Calculated properties

Task: estimate the harmonic transition-state theory on optB88-vdW//rev-vdW-DF2 result for the dissociation of adsorbed Ni(CH2CHCH2)2 into adsorbed Ni(CH2CHCH2)(CH2CHCH) and H on CH2CHCH2-precovered Al/Ni-terminated NiAl(110) (2.1 CH2CHCH2/nm²) (supercell area of 0.94 nm²) (remark: the same calculation in rev-vdW-DF2 missed its lab check on clean surfaces' barriers; may be too fast, as any rise to the separated fragments isn't counted).
Answer: log10 of the forward rate constant in s⁻¹ at 200 °C 8.0, log10 of the forward rate constant in s⁻¹ at 300 °C 9.1 and log10 of the forward rate constant in s⁻¹ at 400 °C 9.9

Task: estimate the harmonic transition-state theory on optB88-vdW//rev-vdW-DF2 result for the reaction Ru(PhEt)(chd)* → Ru(chd)* + PhEt* on Ru(10-15) precovered with 1.2 PhEt per nm² (1.69 nm² cell, PhEt: ethylbenzene, chd: 1,3-cyclohexadiene) (remark: the same calculation in rev-vdW-DF2 missed its lab check on clean surfaces' barriers; an adsorbate's ring lies on the surface, and has nearly left its metal; the saddle has no imaginary mode on a rigid slab; may be too fast, as any rise to the separated fragments isn't counted).
Answer: log10 of the forward rate constant in s⁻¹ at 200 °C 8.4, log10 of the forward rate constant in s⁻¹ at 300 °C 9.2 and log10 of the forward rate constant in s⁻¹ at 400 °C 9.8

Q: What does harmonic transition-state theory on rev-vdW-DF2 give for the bond scission CH3CH2OH(a) → CH2CH2OH(a) + H(a) on Mo(110) with an ethylbenzene adlayer of 1.7 molecules/nm² (1.75 nm² cell, PhEt: ethylbenzene) (remark: this method missed its lab check on clean surfaces' barriers; the search may have missed a lower arrangement of the layer)?
A: The log10 of the forward rate constant in s⁻¹ at 200 °C is 5.8, the log10 of the forward rate constant in s⁻¹ at 300 °C is 6.9, the log10 of the forward rate constant in s⁻¹ at 400 °C is 7.6 and the lg(k_rev/s⁻¹) at 300 °C, site-normalised, unit coverages is 2.5.

Task: estimate the harmonic transition-state theory on optB88-vdW//rev-vdW-DF2 result for the reaction Co(tmeda)Cl2* → Co(tmeda)Cl* + Cl* on Co/Si-terminated CoSi(100) precovered with 3.8 I per nm² (1.56 nm² cell, tmeda: tetramethylethylenediamine) (remark: the same calculation in rev-vdW-DF2 missed its lab check on clean surfaces' barriers; the search may have missed a lower arrangement of the layer; may be too fast, as any rise to the separated fragments isn't counted).
Answer: log10 of the forward rate constant in s⁻¹ at 200 °C 7.8, log10 of the forward rate constant in s⁻¹ at 300 °C 8.6 and log10 of the forward rate constant in s⁻¹ at 400 °C 9.1

Q: What does harmonic transition-state theory on r²SCAN+rVV10//rev-vdW-DF2 give for the reaction AlCl2F* → AlCl2* + F* on Al-terminated D023-ZrAl3(110) (remark: the same calculation in rev-vdW-DF2 missed its lab check on barriers)?
A: The log10 of the forward rate constant in s⁻¹ at 200 °C is 6.8, the log10 of the forward rate constant in s⁻¹ at 300 °C is 8.0, the log10 of the forward rate constant in s⁻¹ at 400 °C is 8.8, the lg(k_rev/s⁻¹) at 300 °C, site-normalised, unit coverages is 10.2 and the log10 of the reaction probability per incident gas molecule at 300 °C is 0.0.

Q: What does harmonic transition-state theory on RPBE//rev-vdW-DF2 give for the reaction Ni(CH2CHCH2)2* → Ni(CH2CHCH2)* + CH2CHCH2* on Si-terminated NiSi2(111) precovered with 7.8 Cl per nm² (1.15 nm² cell) (remark: it may split as it lands; the surface itself rearranges; the layer rearranges into a higher form than its reference, and a lower one may exist; may be too fast, as any rise to the separated fragments isn't counted)?
A: The log10 of the forward rate constant in s⁻¹ at 200 °C is -11.7, the log10 of the forward rate constant in s⁻¹ at 300 °C is -7.8 and the log10 of the forward rate constant in s⁻¹ at 400 °C is -4.9.

Q: What does harmonic transition-state theory on rev-vdW-DF2 give for Al(CH3)2Cl* dissociation to Al(CH3)Cl* + CH3* on the Al termination of θ-CuAl2(001) at a precoverage of 8.2 Cl atoms nm⁻² (supercell area of 1.46 nm²) (remark: this method missed its lab check on clean surfaces' barriers; the surface itself rearranges; the layer rearranges into a higher form than its reference, and a lower one may exist; only an estimate, as no saddle converged; may be too fast, as any rise to the separated fragments isn't counted)?
A: The log10 of the forward rate constant in s⁻¹ at 200 °C is -10.5, the log10 of the forward rate constant in s⁻¹ at 300 °C is -7.0, the log10 of the forward rate constant in s⁻¹ at 400 °C is -4.6 and the log10 of the unblocked reaction probability per gas-surface encounter at 300 °C (no blocking by the layer) is -20.4.

Q: What does harmonic transition-state theory on r²SCAN+rVV10//rev-vdW-DF2 give for the surface reaction SiH4* → SiH3* + H* on silicon-terminated CoSi2(111) precovered with 0.7 iPr-dad/nm² (1.49 nm² cell, iPr-dad: 1,4-diisopropyl-1,4-diazabutadiene) (remark: the same calculation in rev-vdW-DF2 missed its lab check on clean surfaces' barriers; DFT didn't follow the whole path)?
A: The log10 of the forward rate constant in s⁻¹ at 200 °C is 8.1, the log10 of the forward rate constant in s⁻¹ at 300 °C is 8.8, the log10 of the forward rate constant in s⁻¹ at 400 °C is 9.2, the lg(k_rev/s⁻¹) at 300 °C, site-normalised, unit coverages is -1.7 and the log10 of the unblocked reaction probability per gas-surface encounter at 300 °C (no blocking by the layer) is -2.9.

Q: What does harmonic transition-state theory on optB88-vdW//rev-vdW-DF2 give for SiH3N(CH3)2(a) → SiH2N(CH3)2(a) + H(a) on Si-terminated Mo3Si(110) predosed to a coverage of 17.7 Mo atoms/nm² (supercell area of 1.35 nm²) (remark: the same calculation in rev-vdW-DF2 missed its lab check on clean surfaces' barriers; it may split as it lands; the saddle is mainly another motion than the bond's breaking; may be too fast, as any rise to the separated fragments isn't counted)?
A: The log10 of the forward rate constant in s⁻¹ at 200 °C is 8.9, the log10 of the forward rate constant in s⁻¹ at 300 °C is 9.6 and the log10 of the forward rate constant in s⁻¹ at 400 °C is 10.1.

Task: estimate the harmonic transition-state theory on RPBE//rev-vdW-DF2 result for the conversion of surface-bound Zn(C2H5)2 and WO2Cl2 into surface-bound Zn(C2H5)2Cl and WO2Cl on W(110) (remark: a pose with a barely broken bond is lower; the path's real top is probably higher; only an estimate, as no saddle converged).
Answer: log₁₀(k_1/s⁻¹), forward step, per site with θ = 1 for each adsorbed reactant, T = 200 °C -9.3, log₁₀(k_1/s⁻¹), forward step, per site with θ = 1 for each adsorbed reactant, T = 300 °C -5.4 and log₁₀(k_1/s⁻¹), forward step, per site with θ = 1 for each adsorbed reactant, T = 400 °C -2.6

Q: What does harmonic transition-state theory on RPBE//rev-vdW-DF2 give for the reaction SiHC(CH3)(NCH3)2* → Me-amd* + SiH* on Co(0001) (Me-amd: N,N'-dimethylacetamidinate) (remark: the saddle has no imaginary mode on a rigid slab)?
A: The log10 of the forward rate constant in s⁻¹ at 200 °C is 11.4, the log10 of the forward rate constant in s⁻¹ at 300 °C is 11.6, the log10 of the forward rate constant in s⁻¹ at 400 °C is 11.8 and the lg(k_rev/s⁻¹) at 300 °C, site-normalised, unit coverages is -6.2.

Q: What does harmonic transition-state theory on optB88-vdW//rev-vdW-DF2 give for the reaction IrCp(CO)2* + O* → IrCp(CO)* + CO2* on Ir(111) precovered with 5.0 O per nm² (supercell area of 1.61 nm²) (remark: the same calculation in rev-vdW-DF2 missed its lab check on clean surfaces' barriers; an adsorbate's ring lies on the surface, and has nearly left its metal; may be too fast, as any rise to the separated fragments isn't counted)?
A: The log₁₀(k_1/s⁻¹), forward step, per site with θ = 1 for each adsorbed reactant, T = 200 °C is -3.2, the log₁₀(k_1/s⁻¹), forward step, per site with θ = 1 for each adsorbed reactant, T = 300 °C is -0.3 and the log₁₀(k_1/s⁻¹), forward step, per site with θ = 1 for each adsorbed reactant, T = 400 °C is 1.8.

Q: What does harmonic transition-state theory on optB88-vdW//rev-vdW-DF2 give for the reaction Hf(NH2)CpCl2* → HfCp(NH)Cl2* + H* on Hf/N-terminated HfN(100) (remark: the same calculation in rev-vdW-DF2 missed its lab check on barriers; the barrier may be too low, as DFT didn't follow the whole path)?
A: The log10 of the forward rate constant in s⁻¹ at 200 °C is 0.9, the log10 of the forward rate constant in s⁻¹ at 300 °C is 3.2, the log10 of the forward rate constant in s⁻¹ at 400 °C is 4.7 and the lg(k_rev/s⁻¹) at 300 °C, site-normalised, unit coverages is -0.5.

Task: estimate the harmonic transition-state theory on r²SCAN+rVV10//rev-vdW-DF2 result for the reaction AlCl3* → AlCl2* + Cl* on Al-terminated Al3Ta(110) precovered with 8.6 CH3O per nm² (1.4 nm² cell) (remark: the same calculation in rev-vdW-DF2 missed its lab check on clean surfaces' barriers; the surface itself rearranges; the layer rearranges into a lower form than its reference; it may split as it lands; the saddle has no imaginary mode on a rigid slab; counts from the reactant's rearranged layer; the top may be too high, as its layer is in a higher form than the reactant's; may be too fast, as any rise to the separated fragments isn't counted).
Answer: log10 of the forward rate constant in s⁻¹ at 200 °C -4.3, log10 of the forward rate constant in s⁻¹ at 300 °C -1.8 and log10 of the forward rate constant in s⁻¹ at 400 °C 0.0

Task: estimate the harmonic transition-state theory on RPBE//rev-vdW-DF2 result for the reaction NiCp(NO)* → Ni(NO)* + (Cp)* on Ni-terminated δ-Ni2Si(100) (axes b < a < c) precovered with 22.9 Ni per nm² (1.05 nm² cell) (remark: the saddle has no imaginary mode on a rigid slab; may be too fast, as any rise to the separated fragments isn't counted).
Answer: log10 of the forward rate constant in s⁻¹ at 200 °C 11.6, log10 of the forward rate constant in s⁻¹ at 300 °C 11.8, log10 of the forward rate constant in s⁻¹ at 400 °C 12.0 and log10 of the reaction probability per incident gas molecule at 300 °C 0.0

Task: estimate the harmonic transition-state theory on r²SCAN+rVV10//rev-vdW-DF2 result for the reaction H2O* + Cl* → HCl* + OH* on Si-terminated HfSi(210) (axes b < c < a) (remark: the same calculation in rev-vdW-DF2 missed its lab check on barriers; freeing the products takes more than this barrier; no saddle was found on the path; a reactant or product has no intact minimum).
Answer: log₁₀(k_1/s⁻¹), forward step, per site with θ = 1 for each adsorbed reactant, T = 200 °C 1.5, log₁₀(k_1/s⁻¹), forward step, per site with θ = 1 for each adsorbed reactant, T = 300 °C 3.7 and log₁₀(k_1/s⁻¹), forward step, per site with θ = 1 for each adsorbed reactant, T = 400 °C 5.4

Q: What does harmonic transition-state theory on r²SCAN+rVV10//rev-vdW-DF2 give for the dissociation of adsorbed SiI2CH3 into adsorbed SiICH3 and I on the Si/Ti-terminated Ti5Si3(0001) surface (remark: the same calculation in rev-vdW-DF2 missed its lab check on barriers; run without spin, with rev-vdW-DF2's change with spin added; the program warned about an electronic state; no saddle was found on the path)?
A: The log10 of the forward rate constant in s⁻¹ at 200 °C is 5.1, the log10 of the forward rate constant in s⁻¹ at 300 °C is 6.7, the log10 of the forward rate constant in s⁻¹ at 400 °C is 7.8 and the lg(k_rev/s⁻¹) at 300 °C, site-normalised, unit coverages is -4.6.

Task: estimate the harmonic transition-state theory on optB88-vdW//rev-vdW-DF2 result for the reaction CH3* → CH2* + H* on Si-terminated tetragonal MoSi2(112) precovered with 6.5 CH3 per nm² (supercell area of 1.24 nm²) (remark: the same calculation in rev-vdW-DF2 missed its lab check on clean surfaces' barriers; the surface itself rearranges; the layer rearranges into a higher form than its reference, and a lower one may exist; the layer has a lower arrangement that the search missed; may include a further rebuilding of the surface).
Answer: log10 of the forward rate constant in s⁻¹ at 200 °C 7.6, log10 of the forward rate constant in s⁻¹ at 300 °C 8.5 and log10 of the forward rate constant in s⁻¹ at 400 °C 9.0

Q: What does harmonic transition-state theory on rev-vdW-DF2 give for I atom transfer from adsorbed MoOI to the Si-terminated Mo5Si3(110) surface, leaving MoO* (remark: this method missed its lab check on barriers)?
A: The log10 of the forward rate constant in s⁻¹ at 200 °C is -3.7, the log10 of the forward rate constant in s⁻¹ at 300 °C is -0.7, the log10 of the forward rate constant in s⁻¹ at 400 °C is 1.4 and the lg(k_rev/s⁻¹) at 300 °C, site-normalised, unit coverages is 1.5.

Q: What does harmonic transition-state theory on optB88-vdW//rev-vdW-DF2 give for the IrCl(CO)3* → IrCl(CO)2* + CO* step on a mixed Al/Ir-terminated IrAl(110) slab carrying 3.9 co-adsorbed C2H5 per nm² (supercell area of 1.02 nm²) (remark: the same calculation in rev-vdW-DF2 missed its lab check on clean surfaces' barriers; may be too fast, as any rise to the separated fragments isn't counted)?
A: The log10 of the forward rate constant in s⁻¹ at 200 °C is 9.5, the log10 of the forward rate constant in s⁻¹ at 300 °C is 10.0 and the log10 of the forward rate constant in s⁻¹ at 400 °C is 10.5.

Task: estimate the harmonic transition-state theory on rev-vdW-DF2 result for the dissociation of adsorbed CCO into adsorbed C2 and O on Rh(100) (remark: this method missed its lab check on barriers).
Answer: log10 of the forward rate constant in s⁻¹ at 200 °C -14.1, log10 of the forward rate constant in s⁻¹ at 300 °C -9.5, log10 of the forward rate constant in s⁻¹ at 400 °C -6.3 and lg(k_rev/s⁻¹) at 300 °C, site-normalised, unit coverages -0.9

Task: estimate the harmonic transition-state theory on RPBE//rev-vdW-DF2 result for Ru(C2H5)F4* → RuF4* + C2H5* on Al/Ru-terminated RuAl(110) (remark: only an estimate, as no saddle converged).
Answer: log10 of the forward rate constant in s⁻¹ at 200 °C -3.0, log10 of the forward rate constant in s⁻¹ at 300 °C -0.1, log10 of the forward rate constant in s⁻¹ at 400 °C 1.9 and lg(k_rev/s⁻¹) at 300 °C, site-normalised, unit coverages -1.0

Task: estimate the harmonic transition-state theory on r²SCAN+rVV10//rev-vdW-DF2 result for the reaction AlH(CH3)Cl* → Al(CH3)Cl* + H* on Al/Cu-terminated η2-CuAl(001) (axes b < c < a) (remark: the same calculation in rev-vdW-DF2 missed its lab check on barriers).
Answer: log10 of the forward rate constant in s⁻¹ at 200 °C 4.4, log10 of the forward rate constant in s⁻¹ at 300 °C 6.0, log10 of the forward rate constant in s⁻¹ at 400 °C 7.1, lg(k_rev/s⁻¹) at 300 °C, site-normalised, unit coverages 9.5 and log10 of the reaction probability per incident gas molecule at 300 °C 0.0

Q: What does harmonic transition-state theory on r²SCAN+rVV10//rev-vdW-DF2 give for the dissociation of adsorbed CH3N(CH3)CH2CHN(CH3)CH3 into adsorbed CH3N(CH3)CHCH2 and N(CH3)2 on Ni/Si-terminated NiSi(010) (lattice parameters b < a < c) (remark: the same calculation in rev-vdW-DF2 missed its lab check on barriers)?
A: The log10 of the forward rate constant in s⁻¹ at 200 °C is 1.0, the log10 of the forward rate constant in s⁻¹ at 300 °C is 3.3, the log10 of the forward rate constant in s⁻¹ at 400 °C is 5.0 and the lg(k_rev/s⁻¹) at 300 °C, site-normalised, unit coverages is -6.5.